First-principles data

Crystal	Symmetry	System	Functional	Remark	Result
NiAl	Pm-3m	Mg on Ni's site	r²SCAN	not checked against measurements	defect formation energy relative to the lowest-energy Mg site at the Ni-rich limit where a native defect becomes spontaneous 2.31 eV; defect formation energy relative to the lowest-energy Mg site at the Al-rich limit where a native defect becomes spontaneous 0.26 eV; formation energy above that of the most favorable Mg site, for chemical potentials at the middle of their allowed range 1.28 eV
amorphous SiO₂ with 4.1 OH/nm²	-	reaction C6H15OSi* + H* → C6H16OSi at a full inhibitor layer of butyl(dimethylamino)dimethylsilane (bound by SiMe2(nBu)(NMe2) + H* → SiC6H15* + C2H7N; 2.1 per nm²), 1.45 nm² cell	transition-state theory on HSE06-D3(BJ)//r2SCAN+rVV10	r2SCAN+rVV10 missed its lab check on layers' densities and losses; a higher saddle may lie on the way; an unconfirmed saddle; one patch of a glass that a learned potential made; the saddle covers only part of the step; the slab has a lower form; with estimated vibrations	Arrhenius E_a of the forward reaction at 250 °C 2.03 eV; base-10 logarithm of the forward rate constant in s⁻¹ at 250 °C -6.1; common logarithm of the rate coefficient for the reverse process (per second) at 250 °C 10.9
TaNiTe2	Pmna	r2SCAN structure, axes c < b < a	r2SCAN + Boltzmann transport with a constant mean free path	this method missed its lab check; without dispersion, so weakly bound layers or chains may lie too far apart; the bands' parts of the mean Hall coefficient nearly cancel, so unequal scattering could change even its sign; so anisotropic that a polycrystal's value can lie far from the mean	295 K Hall concentration (unsigned, from the mean Hall coefficient) 1.35 ×10²² cm⁻³; carrier Hall mobility normalised to a mean free path of 1 nm at 295 K 1.23 cm²/Vs
amorphous InGaZnO4 of low density (5.53 g/cm³)	-	O atom (bonded to 1 In and 2 Zn; 3.65 Å from the defect) at an O vacancy holding one H (charge +1; as H on metal; the missing O was bonded to 2 In, 1 Ga and 1 Zn; nearest metals Ga at 1.8 Å, In at 2.2 Å, In at 2.6 Å, Zn at 3.6 Å and Zn at 3.7 Å)	LAK on r2SCAN geometries	such values missed their lab check; a learned potential made the glass; includes a lasting rearrangement of the glass	C_Q(¹⁷O) 6.05 MHz
gas-phase bond fission of SbCl₄ yielding SbCl₃ + Cl	-	-	B2GP-PLYP-D3(BJ)//ωB97X-D3(BJ)	not checked against measurements	BDE(0 K) 0.86 eV
fluorinated β-Ga₂O₃(010) with 11.6 F/nm²	-	ligand transfer F* + AlCl(CH3)2 → Cl* + AlF(CH3)2, which hands Cl to a top Ga atom (originally bonded to 3 F and 2 O; already with 1 Cl in place of as many F), 1.37 nm² cell	transition-state theory on RPBE//r2SCAN+rVV10	r2SCAN+rVV10 missed its lab check on barriers; a higher saddle may lie on the way; the products lie above the transition state; the surface is metastable, as it has a lower form	log10 of the surface reaction rate constant in s⁻¹ at 150 °C, from the adsorbed state 6.6; log10 of the surface reaction rate constant in s⁻¹ at 250 °C, from the adsorbed state 7.8; log10 of the surface reaction rate constant in s⁻¹ at 350 °C, from the adsorbed state 8.6
Ru(0001) with adsorbed CH₃C(O)CHCHCHC	-	-	rev-vdW-DF2	-	shortest C–Ru bond length between adsorbate and surface 1.99 Å; shortest O–Ru bond length between adsorbate and surface 2.18 Å; longest C-C bond length in the adsorbate 1.51 Å; d(C–O) in the adsorbate 1.34 Å
β-Si₃N₄(0001) slab terminated by 6.0 NH₂ and 6.0 NH per square nanometer of surface	-	O atom (in C2H4O; bonded to C, and to Si of the surface; accepting an H bond from N) of reacted MeCHO (turned into C2H6NO (with NH2 from the slab, on Si)), coverage 0.67 per nm²	HSE06 ΔSCF on r2SCAN+rVV10 geometries	its lab check passed, but had no case like this; other products may be lower	O 1s core-level binding energy (CLBE, from the surface's pre-adsorption vacuum level, aligned to one measured peak) 535.31 eV